Compound	Symmetry	System	Method	Result
Al1 In1 O6 Te1	#163	-	r2SCAN+rVV10	average volume per atom 11.0 Å³/atom
Bi2 O12 Pb1 Sc2 Sn1	#35	-	r2SCAN+rVV10	G-modulus 77 GPa; tensile modulus 200 GPa
Al16 Hf6 Pd5 Ru2	#139	N$_\text{i}$ center	r²SCAN	binding energy of an extra nitrogen atom to the host lattice 4.21 eV; relaxation volume Ω$_{rel}$ of an interstitial nitrogen atom -2.8 Å^3; net cell magnetic moment change ΔM for one added N atom 0.00 μ_B
As1 Ge2 P3 Zn2	#5	-	r²SCAN	average volume per atom 20.5 Å³/atom
Cs1 K3	#194	-	r²SCAN	ΔH$_f$ 0.01 eV/atom
Al1 C3 Ti4	#194	neutral V$_\text{Al}$ center, aluminum-rich environment	r²SCAN	formation enthalpy 2.99 eV
Na3Y4AgSe4S4	Cm	-	r²SCAN	calculated band-gap energy 2.06 eV
As2 Co1 Mn1(02-21) slab	#164	-	r²SCAN	surface energy 1.12 J m⁻²
Al3 Ge2 Pt6 Si1	#4	-	r²SCAN	calculated density 12.54 g cm⁻³; decomposition energy (negative if stable) 21 meV atom⁻¹; cohesive energy (E$_{coh}$) 5.59 eV/atom; DOS at E$_F$ 0.21 per eV per atom
bismuth pentafluoride (BiF$_5$)	#62	-	r2SCAN+rVV10	calculated band-gap energy 2.74 eV
palmierite-type strontium orthovanadate	-	-	r2SCAN+U	calculated density 4.47 g cm⁻³; decomposition energy (negative if stable) -85 meV atom⁻¹
As2 K1 Pa1	#166	-	r2SCAN+rVV10	bulk modulus K 45 GPa
cesium (Cs)	#229	(3 1 0) surface	r2SCAN+rVV10	surface energy 0.10 J m⁻²
Al1 Cs1 Mg1 S3	#20	-	r2SCAN+rVV10	average volume per atom 27.9 Å³/atom
As2 Cs4 Mg3 S2	#66	-	HSE06+D3	calculated band-gap energy 1.59 eV
Al1 Hf1 O6 Ta1(1 3 0) slab	#60	-	r²SCAN	ionization potential 7.12 eV